Simulation summary

Crystal; Space group; Theory; Remark; Magnetic moment per atom [μB/atom]
LaAlN₂; C2/c; HSE06; -; 0.0
Pr23Ir7Tl4; P63mc; r2SCAN; 4f moments left out; 0.0
Fr₂CsH₃; Cmcm; r2SCAN; -; 0.0
Ti₂NbGaH; P4/mmm; PBEsol; -; 0.0
BaLa₄O₆; Cmcm; r2SCAN; -; 0.0
CdIn2SnP4; I-4; r2SCAN+rVV10; -; 0.0
ZnGa5Ge2N8; P-42m; r2SCAN; -; 0.0
ZnInNS; R3m; r2SCAN+rVV10; -; 0.0